DFT results

adsorbed CH3C(C)C(C)CH on Ru(10-11) | RPBE//rev-vdW-DF2 (remark: the same calculation in rev-vdW-DF2 missed its lab check) | formation energy ΔE_f with respect to gaseous CH4 and H2 7.22 eV